Q: What does r²SCAN give for TiNbCo2NiAl in C2/m (remark: doubtful: the cell and its end members may not have kept one structure)?
A: The energy of mixing from Ti2Co2NiAl and Nb2Co2NiAl in the Cmmm structure is 29.53 meV/atom.